| crystal | system | method | remark | result |
|---|---|---|---|---|
| atomic S adsorbed on clean Co(0001) | coverage of 1.19 × 10¹⁴ cm⁻² | vdW-DF2 | the same calculation in r2SCAN+rVV10 missed its lab check | ΔE<sub>ads</sub> (negative means binding) -4.34 eV |
| adsorbed SiBrCl<sub>3</sub> on Si-terminated C54-TiSi<sub>2</sub>(111) | - | rev-vdW-DF2 | this method missed its lab check | binding energy to the surface (negative if bound) -0.41 eV; formation energy (gas-phase reference states: HCl, SiH<sub>4</sub>, HBr, H<sub>2</sub>) -3.52 eV |
| Sn(NMe2)4 adsorbed on TiN(111), with a full layer of NH in the places of the next N | molecular adsorption, coverage 1.08 nm⁻² | rev-vdW-DF2 | not checked against measurements; an idealized termination | ΔE<sub>ads</sub> (negative means binding) -0.76 eV |
| AlMe2Cl adsorbed on α-cristobalite SiO2(101) with 4.9 Cl per nm² | molecular adsorption, coverage 0.61 nm⁻² | RPA@PBEsol//r²SCAN+rVV10 | not checked against measurements; counts from the monomer, though the vapour can be largely dimers; at best metastable, as a reacted form is lower in r2SCAN+rVV10 | ΔE<sub>ads</sub> (negative means binding) -0.34 eV |
| SiMe2(NMe2)2 adsorbed on amorphous Si2N2O with 1.7 NH2, 3.4 OH and 3.4 NH per nm² | coverage 0.85 per nm², intact | r²SCAN+rVV10 | not checked against measurements; one small patch, and a learned potential made the glass; the surface is metastable, as it has a lower form | ΔE<sub>ads</sub> (negative means binding) -0.90 eV |
| N<sub>2</sub>O adsorbed on an amorphous Al<sub>2</sub>O<sub>3</sub> surface carrying 7.2 F per nm² | molecular adsorption, coverage 0.90 nm⁻² | HSE06-D3//r²SCAN+rVV10 | not checked against measurements; one small patch, and a learned potential made the glass; the surface is metastable, as it has a lower form | ΔE<sub>ads</sub> (negative means binding) -0.56 eV |
| SiH2(NHtBu)2 adsorbed on fluorinated monoclinic ZrO2(-111), with 18.0 F per nm² | molecular adsorption, coverage 0.75 nm⁻² | ωB97M-V//r²SCAN+rVV10 | not checked against measurements; the surface is metastable, as it has a lower form; a bond of the surface opens | ΔE<sub>ads</sub> (negative means binding) -1.13 eV |
| NH<sub>2</sub> on Si(100)-(2×1) with each dimer atom capped by a single Cl | molecular adsorption, coverage 0.85 nm⁻² | rev-vdW-DF2//r²SCAN+rVV10 | not checked against measurements; at best metastable, as a reacted form is lower in r2SCAN+rVV10; a bond of the surface opens | ΔE<sub>ads</sub> (negative means binding) -1.80 eV |
| Ru(10-15) with adsorbed H<sub>2</sub> | - | optB88-vdW//rev-vdW-DF2 | the same calculation in rev-vdW-DF2 missed its lab check | binding energy to the surface (negative if bound) -0.55 eV |
| Ga(NMe2)3 adsorbed on bare Cu(111) | molecular adsorption, coverage 0.67 nm⁻² | vdW-DF2 | the same calculation in r2SCAN+rVV10 missed its lab check; counts from the monomer, though the vapour can be largely dimers | ΔE<sub>ads</sub> (negative means binding) -1.10 eV |
| CoCp2 adsorbed on fluorinated monoclinic HfO2(-111), with 18.3 F per nm² | coverage 0.76 per nm², intact | ωB97M-V//r²SCAN+rVV10 | not checked against measurements; the surface is metastable, as it has a lower form; a bond of the surface opens | ΔE<sub>ads</sub> (negative means binding) -0.48 eV |
| DMA on clean Ir(111) | molecular adsorption, coverage 0.98 nm⁻² | vdW-DF2 | the same calculation in r2SCAN+rVV10 missed its lab check | ΔE<sub>ads</sub> (negative means binding) -1.12 eV |